{"compound": "non-crystalline InGaZnO₄", "system": "O atom (bonded to 2 In and 2 Ga; 3.22 Å from the defect) at interstitial H (charge -1; as H on metal; nearest metals Ga at 1.6 Å, In at 2.5 Å, In at 2.8 Å, In at 3.1 Å and Ga at 3.2 Å)", "method": "r²SCAN", "remark": "not checked against measurements; a learned potential made the glass; usually not the lowest form at this charge; without the cell's charged background, about 0.2 eV higher per unit of positive charge; with the core hole its sign may differ", "initial-state contribution to the O 1s binding energy shift from the average over O atoms in the defect-free film [eV]": -0.20, "initial-state O 1s core-level binding energy shift relative to the same atom in the defect-free structure [eV]": -0.03}